DFT results

compound & space group & functional & result \\
\hline
FrTl(SeO$_4$)$_2$ & R$\bar{3}$ & r²SCAN & number of electrons in occupied 2p states per O atom 4.9; occupied O 2p band centre relative to the VBM -1.92 eV \\
Sr$_6$Mg$_2$N & Fm$\bar{3}$m & r²SCAN & number of electrons in occupied 2p states per N atom 4.9; centre of gravity of the occupied N 2p states with respect to the Fermi energy -2.48 eV \\
SrPdIn4 & Cmcm & r²SCAN & number of electrons in occupied 4d states per Pd atom 9.3; centre of gravity of the occupied Pd 4d states with respect to the Fermi energy -3.32 eV; number of electrons in occupied 5s states per In atom 1.2; centre of gravity of the occupied In 5s states with respect to the Fermi energy -5.33 eV; number of electrons in occupied 5p states per In atom 2.1; centre of gravity of the occupied In 5p states with respect to the Fermi energy -2.76 eV \\
KBiGa$_2$I$_6$ & R3 & r2SCAN+rVV10 & number of electrons in occupied 3p states per K atom 6.0; occupied K 3p band centre relative to the VBM -14.29 eV; number of electrons in occupied 6s states per Bi atom 2.0; occupied Bi 6s band centre relative to the VBM -11.42 eV; number of electrons in occupied 6p states per Bi atom 2.3; number of electrons in occupied 4s states per Ga atom 1.9 \\
Rb$_2$PtTe$_2$ & Immm & r2SCAN+rVV10 & number of electrons in occupied 4p states per Rb atom 6.0; occupied Rb 4p band centre relative to the VBM -11.54 eV; number of electrons in occupied 5d states per Pt atom 9.1; occupied Pt 5d band centre relative to the VBM -2.40 eV; number of electrons in occupied 5s states per Te atom 1.8; occupied Te 5s band centre relative to the VBM -10.76 eV \\
C$_{18}$H$_{17}$BrO$_2$S & P$\bar{1}$ & r2SCAN+rVV10 & number of electrons in occupied 3p states per S atom 2.7; occupied S 3p band centre relative to the VBM -4.86 eV; number of electrons in occupied 4p states per Br atom 5.0; occupied Br 4p band centre relative to the VBM -2.45 eV \\
K2TeBr4 & I4/mmm & r2SCAN+rVV10 & number of electrons in occupied 4p states per Br atom 5.5; occupied Br 4p band centre relative to the VBM -2.52 eV \\
Cu$_2$FeGeS$_4$ & I$\bar{4}$ & r²SCAN & number of electrons in occupied 3d states per Cu atom 9.7; occupied Cu 3d band centre relative to the VBM -2.07 eV; number of electrons in occupied 3d states per Fe atom 6.4; occupied Fe 3d band centre relative to the VBM -3.02 eV; number of electrons in occupied 4s states per Ge atom 1.3; occupied Ge 4s band centre relative to the VBM -10.67 eV \\